First-principles data

r2SCAN+rVV10 run on HfO₂:Gd,Ce (P21/c monoclinic), Gd on 6.25% and Ce on 3.12% of cation sites, compensating vacancies on 1.56% of O sites, 0 GPa, Hf₂₉Gd₂CeO₆₃ quasirandom supercell, single configuration (remark: not checked against measurements) finished: min(apc, bpc, cpc) = 5.123 angstrom, middle pseudocubic lattice parameter = 5.212 angstrom, longest pseudocubic lattice parameter = 5.278 angstrom